{"formula": "Ge5S4Se6", "sg": "P-3m1", "xc": "LDA", "density of states within about 0.4 eV of the Fermi level [states/eV per atom]": 0.254}
{"formula": "Sr2ZrHfO6", "sg": "C2/m", "xc": "SevenNet-0 (machine-learned potential)", "volume [Å³ per atom]": 14.1}
{"formula": "In2GaAlO6", "sg": "R3", "xc": "r²SCAN", "hole mass (harmonic mean over directions) [m_e]": 1.642}
{"formula": "WSSe", "case": "2D sheet, -2.4% equibiaxial in-plane strain", "xc": "r²SCAN", "lowest optical phonon at the zone centre (negative if imaginary) [cm⁻¹]": 206.0}
{"formula": "ScYAl2O6", "sg": "P4/mmm", "xc": "GGA-PBE", "energy of formation [eV per atom]": -2.99}
{"formula": "Ba2TiSnO6", "sg": "Amm2", "case": "uniaxial ε_[001] = +2.4%, ε_⊥ = 0", "xc": "PBEsol+U", "mean electron mass [electron masses]": 0.35}
{"formula": "Sc3In2N5", "sg": "R-3m", "xc": "r²SCAN", "energy of formation [eV per atom]": -1.26}
{"formula": "Hg2Cd", "sg": "I4/mmm", "xc": "rVV10", "density of states within about 0.2 eV of the Fermi level [states/eV per atom]": 0.296, "mean Fermi velocity [10⁵ m/s]": 11.00}
{"formula": "rock-salt AgBr", "sg": "Fm-3m", "case": "+0.5% biaxial strain in the (111) plane", "xc": "PET-MAD-S 1.6+D3(BJ) (machine-learned potential)", "energy relative to the unstrained cell [meV/atom]": 0.158, "mean in-plane stress, positive in tension [GPa]": 0.149}
{"formula": "Ti4VCN4", "sg": "R3m", "case": "+1.5% biaxial strain in (0001), no Poisson relaxation", "xc": "GGA-PBE", "density of states within about 0.2 eV of the Fermi level [states/eV per atom]": 0.492, "energy relative to the unstrained cell [meV/atom]": 8.416, "mean in-plane stress, positive in tension [GPa]": 9.345}
{"formula": "ZrN", "sg": "P63/mmc", "case": "started as P63/mmc", "experiment": "ZrN (Fm-3m): formation enthalpy = -87 kcal/mol (298 K)", "xc": "GGA-PBE", "remark": "doubtful: it includes the strain energy of another functional's geometry", "energy of formation [eV per atom]": -1.71}
{"formula": "3R-MoSSe", "sg": "R3m", "xc": "LDA", "remark": "doubtful: it includes the strain energy of another functional's geometry", "energy of formation [eV per atom]": -0.91}